| Formula | Symmetry | Theory | N(E) within ~0.4 eV of E_F [states/eV per atom] |
|---|---|---|---|
| ZrHf2TaNbN5 | #44 | PBEsol | 0.380 |